HCHO* → CH2* + O* on Ru(0001) with 1.3 1,5-cyclooctadiene molecules per nm² preadsorbed, 1.59 nm² cell, cod: 1,5-cyclooctadiene | harmonic transition-state theory on rev-vdW-DF2 (remark: this method missed its lab check on clean surfaces' barriers; any barrier to entering the layer is left out) | decadic logarithm of the reactive sticking coefficient at 300 °C in the absence of blocking by the layer 0.0